{"compound": "ZrPt4S5Se5", "space_group": "Cm", "system": "two-dimensional (2D) nanosheet, 2L", "method": "r2SCAN+D3(BJ)-ATM", "electron band mass [m0]": 0.71}